Simulation summary

PBEsol run on CoCu (P-6m2), (11-20) surface, 8.6 Å film finished: surface energy = 2.3 J/m²
PET-MAD-S 1.6 (machine-learned potential) run on PtPdAuIn (Pmm2), (110) slab, t_film = 9.5 Å finished: surface energy = 1.1 J/m²
PBEsol run on ZrSi2 (zirconium disilicide) (Cmcm), (001) slab, t_film = 5.5 Å finished: surface energy = 1.9 J/m²
PBEsol run on delta′-dititanium nitride (I4_1/amd), (110) slab, t_film = 7.3 Å finished: surface energy = 3.0 J/m²
revPBE run on NbIrGe (Pnma), (010) slab, t_film = 5.9 Å (remark: doubtful: it includes the strain energy of another functional's geometry) finished: surface energy = 2.2 J/m²
PBE run on Ag3Ge (P-6m2), (11-20) slab, t_film = 4.3 Å (remark: doubtful: it includes the strain energy of another functional's geometry) finished: surface energy = 0.8 J/m²
PBE run on HfTaC2 (P4/mmm), (110) slab, t_film = 9.0 Å (remark: doubtful: it includes the strain energy of another functional's geometry) finished: surface energy = 1.5 J/m²
PBE run on rammelsbergite (nickel diarsenide) (Pnnm), (010) slab, t_film = 14.4 Å (remark: doubtful: it includes the strain energy of another functional's geometry) finished: surface energy = 0.9 J/m²